GGA-PBEsol gives BaSnO₃ (perovskite) ((110) film at +2% biaxial strain, space group Ibam, pseudocubic axes a ≤ b) (remark: not checked against measurements; its symmetry isn't settled) an a-axis length of 4.137 Å, a cell parameter along the b axis of 4.137 Å, a unit cell parameter c of 4.205 Å, a formula unit volume Vfu of 71.91 Å3, an average cation–anion–cation bond angle between linked octahedra of 173.4 deg and a largest deviation of α, β or γ from 90° of 1.9 deg. rev-vdW-DF2 predicts that O(ads) on Ir(111) with 1.2 C5H4Et(ads) per nm² already present (in-plane cell area 1.61 nm²) has a net charge of the adsorbed species by Bader analysis of -0.78 e, a work function shift upon adsorption of 0.04 eV and a harmonic ν_max of the adsorbate of 489 1/cm. PBEsol ΔSCF on r²SCAN geometries predicts that hafnium-site germanium in ordered Hf₀.₅Zr₀.₅O₂ (space group Pc) (polar orthorhombic phase, Hf and Zr in alternate (001) planes, charge 0, atom: O with 1 Ge at 1.86 Å, 1 Hf at 2.22 Å and 1 Zr at 2.26 Å, 1.9 Å from the defect) (remark: such values missed their lab check) has an O 1s XPS chemical shift vs. the equivalent site in the defect-free crystal of 0.26 eV and an O 1s core-level shift with respect to the site-averaged pristine bulk value of 0.03 eV. ωB97M-V//ωB97X-D3(BJ) predicts that the Cl⁻ + YCl₂(NH₃) dissociation channel of isolated YCl₃(NH₃)⁻ (remark: not checked against measurements) has a dissociation energy at 0 K of 2.66 eV. r²SCAN ΔSCF on r²SCAN+rVV10 geometries predicts that an S atom (bonded to H and C, and to Ti of the surface) of intact adsorbed MeSH on pristine C54 TiSi₂(001) (coverage 0.64 × 10¹⁴ cm⁻²) (remark: its lab check passed, but had no case like this; the thin slab distorts; the surface is metastable, as it has a lower form) has a binding energy of the S 2p3/2 photoemission line (zero at the Fermi level, calibrated using one measured line) of 164.07 eV. HSE06 at r²SCAN's lattice gives oxygen-site carbon next to hafnium-site tin in baddeleyite-type HfO₂ (charge +2, at a 3-fold site of O, C1 symmetry, local vibrational mode: the 3rd highest of 3) (remark: its lab check passed, but had no case like this) a harmonic vibrational frequency of 953 1/cm. r²SCAN predicts that V_O defect in amorphous In-Ga-Zn oxide, In/Ga/Zn = 3/2/1 (realization no. 2 of the 174-atom cell, electron chemical potential at the CBM, atomic reference ½O₂) (remark: a learned potential made the glass; not checked against measurements; corrected for the glass's own relaxation) has a combined formation (lowest) and long-range migration energy, E_f + Eb, in the +2 charge state of 2.90 eV. RPBE//rev-vdW-DF2 predicts that H₂O* dissociation to OH* + H* on Si-terminated PtSi(011) (cell axes ordered b < a < c) has an activation energy from the adsorbed reactant of 0.36 eV and an ETS − E(gas-phase reactant) of 0.20 eV. rev-vdW-DF2 predicts that bilayer α-In₂Se₃ (tetrahedral sides facing each other) sliding from AcBbA BcCaB to AcBbA CaAbC stacking (compressive normal stress of 0.5 GPa across the layers, letters run bottom to top, capital letters denote anions) (remark: the same calculation in r2SCAN+rVV10 missed its lab check; a layer's own planes slip at some shifts, so it may keep its form only by symmetry; sensitive to the choice of valence shells) has a shear domain wall thickness in the FK model of 3.05 nm. r²SCAN on r²SCAN+rVV10 geometries gives an O atom (bonded to C and Si, and to Mo of the surface; one of 2 alike) of intact adsorbed Si(OEt)4 on clean Mo(110) (coverage 0.89 × 10¹⁴ cm⁻²) (remark: partly dissociated, with a bond stretched by over 18%) a Bader atomic charge q(O) in the electronic ground state of -1.36 e, a final-state Bader charge of O, including the core-hole charge of -0.83 e, an adsorbate's uptake of Bader electrons in response to core ionisation (overstates the charge transfer) of 0.58 and a spread of the O 1s initial-state shifts across like atoms (highest minus lowest) of 0.26 eV. r²SCAN gives a Ga atom (neighbours O at 1.83, 1.83, 1.85 and 1.85 Å; nearest metal Ga at 3.04 Å; 4.7 Å from the defect) at an O vacancy holding one H (charge 0; as H on metal; the missing O was bonded to 2 Ga and 1 Zn; nearest metals Ga at 1.6 Å, Ga at 2.0 Å, Zn at 2.2 Å, Ga at 3.3 Å and Ga at 3.5 Å) in amorphous Ga-Zn oxide (Ga:Zn = 1:1) (remark: a learned potential made the glass; it may ionize in a larger cell; this form is never the stable one in HSE06) a s-orbital spin population in the atom's PAW sphere of 0.005 electrons, a p spin population ρp inside the atom's PAW sphere of 0.002 electrons and a d-orbital spin population in the atom's PAW sphere of 0.001 electrons. scalar-relativistic r²SCAN predicts that an isolated pair of neutral Kr and Pb atoms (lowest electronic state found, spin-unrestricted) has a net unpaired electron count at an internuclear distance of 0.35 Å of 2, a net unpaired electron count at an internuclear distance of 0.4 Å of 2, a net unpaired electron count at an internuclear distance of 0.45 Å of 4, a net unpaired electron count at an internuclear distance of 0.5 Å of 4, a net unpaired electron count at an internuclear distance of 0.6 Å of 4 and a net unpaired electron count at an internuclear distance of 0.7 Å of 2. PBEsol on r²SCAN geometries gives one impact of a neutral 25 eV Ne atom on clean Cu(111) (incident perpendicular to a 0 K slab, targeted 0.1 Å from the uppermost Cu atom, undeflected path passing 0.10 Å from a top Cu atom and 1.36 Å from one 2.1 Å below the top, at the instant of peak force on the projectile) (remark: not checked against measurements; the pseudopotentials make the closest collision's repulsion too low; one trajectory, not a mean) an E_pot − E_pot(slab at rest, projectile at ∞) of 18.68 eV. r²SCAN predicts that m-phase HfO₂ (P21/c) with a cerium content of 9.38% of all cations (σ = 0, single SQS configuration, Hf₂₉Ce₃O₆₄) (remark: not checked against measurements) has a mean optical dielectric constant of 4.74. r²SCAN + SOC + Boltzmann transport with a constant mean free path gives hexagonal Pt₃Zr (r2SCAN-relaxed structure) (remark: the same calculation in r2SCAN missed its lab check; so anisotropic that a polycrystal's value can lie far from the mean) an apparent carrier density 1/(e·abs(⟨RH⟩)) at 295 K of 1.10 ×10²² cm⁻³ and a 295 K Hall mobility per nm of MFP of 0.823 cm²/Vs. r²SCAN+rVV10 predicts that Gd-doped wurtzite GaN with Gd on 16.7% of cation sites ((0001) film with εxx = εyy = +3% in the film plane, one Ga₄₀Gd₈N₄₈ SQS supercell, all dipoles reversed together via the layered hexagonal structure) (remark: 4f levels left out) has a volume per cation at the transition state of 24.29 Å3, a c/a at the transition state of 1.441 and a theoretical band-gap energy (at the transition state) of 1.61 eV.